DFT results

Calculations on a Ni substitutional on Co (site 2 of 2) in Co₂FeMn (I4̄m2, #119) (10% Ni doping) with HSE06 hybrid DFT (remark: doubtful: the cell isn't fully relaxed) yield a density of states within about 0.4 eV of the Fermi level of 0.199 states/eV per atom, a spin polarisation near the Fermi level of 15.36 %, a net spin moment of the cell of 54.01 μB and a largest spin moment on one atom of 4.068 μB.